DFT results

Q: What does HSE06 give for 6H-Ru2Ba3LiO9 (remark: not the ground state)?
A: The largest on-site spin moment is 1.292 μ_B.

Task: estimate the HSE06@PBE result for TaAlBa2O6 (space group P4/mmm, No. 123).
Answer: computed minimum direct energy gap 3.200 eV